Calculations on H/Si4Ge2/H under 0.5% tensile strain at a sheet electron density of 4×10¹² cm⁻² with our DFT code (LDA, charged gate) yield a Stark shift of the gap of -195 meV.
Calculations on n-type Cl/Si1Ge2Si1/CN (sheet carrier density 2.5e13 cm⁻², strain +2%) with Quantum ESPRESSO (PBE, charged gate) yield a Stark shift of the gap of -59 meV, a gate voltage of 1.60 V and a capacitance-equivalent thickness of 1.59 nm.